When the Li_Ga–In_Ga pair in wurtzite GaN (charge 0, spin 1, about C1 symmetry, nucleus: Ga with 4 N at 1.92 to 1.95 Å, 1.95 Å from the atom with the most spin) is calculated with DD-PBE0 on HSE06 geometries, the nuclear quadrupole coupling constant (NQCC) of gallium-69 is 12.8 MHz and the net unpaired spin inside the atomic Voronoi polyhedron is -0.005 electrons.
We ran r²SCAN+rVV10 on the reaction B-O + HCl → B-Cl + H-O of one molecule with one B-O bond in BSG (Si₃₀B₈O₇₂, B:Si = 4:15) (mean value for 3 representative bonds) (remark: this method missed its lab check on reaction energies; the glass is a bond-switching model; at some sites the attacked bond doesn't fully break) and found that its product-state energy with the free molecule plus empty glass as the zero of energy (negative = more stable) is 0.52 eV.
We ran r²SCAN+rVV10 on monoclinic (P21/c) HfO2 with Y on 6.25% of the cation sites and compensating vacancies on 1.56% of the O sites (clamped to the polar phase's (001) plane at +2% biaxial strain, in its own lowest orientation, one quasi-random Hf30Y2O63 cell) (remark: not checked against measurements) and found that its film energy relative to the polar orthorhombic phase (Pca2_1) film is -64.5 meV per formula unit.
We ran ωB97M-V//ωB97X-D3(BJ) on the gas-phase ligand exchange Ni(acac)2 + AlH(CH3)2 → NiH(acac) + Al(acac)(CH3)2 (acac: acetylacetonate) and found that its κ_Eck at 100 °C for the highest-lying TS is 1, its κ_Eck at 200 °C for the highest-lying TS is 1, its κ_Eck at 300 °C for the highest-lying TS is 1 and its κ_Eck at 400 °C for the highest-lying TS is 1.
We ran ωB97X-D3(BJ) on the post-reactive complex for TaBr₅ + Si₂Cl₆ → Ta(SiCl₃)Br₄ + SiBrCl₃ (silylation, gas phase) (multiplicity: singlet) and found that its entropy with respect to the infinitely separated reactants (298 K, 1 bar) is -162.9 J/(mol K), its bond length d_Ta–Cl of the additional bond between the two reacting species is 2.82 angstrom, its Mayer bond order (MBO) of the additional Ta–Cl bond linking the reactants is 0.34 and its sum of Hirshfeld charges on the atoms of the first reactant is -0.02 e.
When the reaction Ti-O + NH3 → Ti-NH2 + H-O of one molecule with one Ti-O bond in non-crystalline TiSi₂O₆ (at one 1.79 Å bond picked as typical, with the attacked Ti bonded to 4 O, and the leaving O to 1 Si and 1 Ti at an angle of 129° to the bond, with the molecule beside it, before it reacts) is calculated with r²SCAN+rVV10 (remark: a learned potential made the glass; other bonds change too), the q_Bader(attacked Ti) is 2.31 e, the partial charge (Bader) on the leaving O is -1.39 e, the Bader charge of the nitrogen from the molecule is -1.25 e and the partial charge (Bader) on the transferred H is 0.44 e.
When plasma-free ALD of W metal on W(110) with WOF₄ and cyclohexa-1,3-diene (doses: 10 Pa for 2 s then 100 Pa for 10 s, with 5 s purges, chd: 1,3-cyclohexadiene) is calculated with a mean-field microkinetic model on optB88-vdW//rev-vdW-DF2 (worse than guessing on published processes) (remark: this model missed its lab check; saturation is unsure, as dense layers rebuild the surface; no growth of W, with solid C favoured; that may be false, as this functional puts deposition too far uphill; the outcome rests on a by-product's vapour pressure, which is very unsure), the net GPC (W, 200 °C) is 0.00 atoms/nm².
When an O atom (bonded to 4 In; 3.64 Å from the defect) at an O vacancy with one H 3.4 Å away (charge -1; as H on metal; the missing O was bonded to 3 In and 1 Zn; the metals nearest to the vacant site are In at 1.7 Å, In at 2.0 Å, In at 2.4 Å, In at 2.5 Å and Zn at 3.7 Å) in a-In-Zn-O (cation ratio In:Zn = 5:1) is calculated with HSE06 on r²SCAN geometries (remark: such values missed their lab check; a learned potential made the glass; the structure isn't a minimum in HSE06; it may ionize in a larger cell; metals trap two of the electrons, and in HSE06 such forms are almost never as stable as charge +1), the ¹⁷O quadrupolar coupling constant C_Q is -2.02 MHz.
When Al(CH₃)F₂ on the Al-terminated (100) surface of NiAl is calculated with detailed balance with unit sticking on r²SCAN+rVV10//rev-vdW-DF2 (remark: the same calculation in rev-vdW-DF2 missed its lab check on binding energies), the log10 k_des (s⁻¹) at 200 °C is -13.0, the log10 k_des (s⁻¹) at 300 °C is -7.8 and the log10 k_des (s⁻¹) at 400 °C is -4.1.
When a Cr_Ta center in Ta₅N₆ (#193) (energetically preferred site among the inequivalent ones) is calculated with r2SCAN (remark: not checked against measurements; the ideal crystal is unstable in this method), the solution energy of Cr relative to bulk Cr and bulk Ta is 0.15 eV.
When lanthanum- and hydrogen-doped tetragonal ZrO₂ (space group P42/nmc) with La on 3.12% of the cation sites and H on 1.56% of the anion sites (zero pressure, one Zr₃₁LaO₆₃H SQS) is calculated with HSE06 on r²SCAN+rVV10 geometries (remark: not checked against measurements), the computed bandgap energy (counting any defect levels) is 5.43 eV.
When (CH3)2NNH2 adsorbed on Mo(110) precovered with 2.3 (EtCp) per nm² (1.75 nm² cell) is calculated with r²SCAN+rVV10//rev-vdW-DF2 (remark: the same calculation in rev-vdW-DF2 missed its lab check on clean surfaces; the clean surface's cell may differ in width), the E_ads − E_ads(clean surface), positive if weaker is 0.96 eV.
We ran r²SCAN molecular dynamics on a recoil event initiated on the indium sublattice of InP (#216) ([0.27 -0.77 1] knock-on in a 144-atom cell at 0 K, 4-fold coordinated by P, launched 48° from the vector to a bonded neighbour, initial line of flight passing 1.0 Å from the In atom 4.0 Å ahead) (remark: not checked against measurements; from the kinematics of one head-on collision with a free atom) and found that its kinematic threshold energy Eth of incident H ions for any lasting lattice damage is 435 eV, its kinematic threshold energy Eth of incident He ions for any lasting lattice damage is 115 eV, its kinematic threshold energy Eth of incident B ions for any lasting lattice damage is 47.7 eV, its kinematic threshold energy Eth of incident F ions for any lasting lattice damage is 30.8 eV, its kinematic threshold energy Eth of incident Ar ions for any lasting lattice damage is 19.6 eV and its kinematic threshold energy Eth of incident As ions for any lasting lattice damage is 15.7 eV.
We ran LDA on HfO₂ (orthorhombic, Pca21, polar) with 3.12% of the anions replaced by Se (Hf₃₂O₆₂Se₂ supercell, zero stress) and found that its tr(ε^S)/3 (static, relative) is 23.6, its low-frequency dielectric constant along [100], the long axis, at constant strain is 20.5, its static relative permittivity εr along the b axis at constant strain is 24.2 and its clamped static relative permittivity along the polar axis c is 26.2.
We ran optB86b-vdW on r²SCAN geometries on vacancy-assisted W migration in Ni₂Si (#62) (replacing nickel, paired with a nickel vacancy, b the shortest and c the longest axis) (remark: the same calculation in r2SCAN missed its lab check) and found that its activation energy of diffusion at a fixed vacancy concentration is 1.62 eV.
We ran PBEsol on HSE06 geometries on the Al_Si–Al_Si pair in 3C-SiC (#216) (3C polytype, charge -1, spin 1/2, about C2v symmetry, nucleus: Si with 4 C at 1.85 to 1.89 Å, 3.57 Å from the atom with the most spin, mean of 4 alike) and found that its net unpaired spin inside the atomic Voronoi polyhedron is 0.001 electrons.